D019 Fe3Ga (space group P63/mmc) / DFT-HSE06 / DOS within ~0.2 eV of EF 0.392 states/eV per atom / spin polarization ratio near the Fermi energy -29.25 % / highest spin magnetic moment among all atomic sites 3.088 μ_B [measured: Fe3Ga (Fm-3m): ordered moment = 1.5 μB (for Fe, 298 K, site A)]
TiCuZnGe (space group #47) / DFT-r2SCAN / frequency of the lowest Γ-point optical mode (negative values denote imaginary frequencies) 125.1 1/cm
LaIrZn (space group #187), +2.4% uniaxial strain along [1-100] / PET-MAD-S 1.6 (machine-learned potential) (remark: without LO-TO splitting) / highest phonon wavenumber at q = 0 (without LO–TO splitting) 209 1/cm
NaLiS (space group #216) / rSCAN / atomic volume 19.7 A^3/atom